Calculated properties

Co2 Ga4 Mn1 (space group P4/mmm), neutral B_i center, 28-atom simulation cell by PBEsol+DMFT -> largest lasting moment of a d shell in the paramagnet 2.041 μB, largest instantaneous moment of a d shell 2.658 μB
Hf1 Mn5 O6 (space group P-6) by PBEsol+DMFT (remark: not the ground state) -> largest lasting moment of a d shell in the paramagnet 4.832 μB, largest instantaneous moment of a d shell 4.850 μB
Co5Ni4 (space group I4/mmm), Au substituting for Co (next to 8 Co and 4 Ni), 1 in 15 by PBEsol+DMFT -> largest lasting moment of a d shell in the paramagnet 1.071 μB, largest instantaneous moment of a d shell 1.695 μB
shandite-type Ni3In2Se2, N_Se center, 1/8 substitution by PBEsol+DMFT -> largest lasting moment of a d shell in the paramagnet 0.079 μB, largest instantaneous moment of a d shell 1.023 μB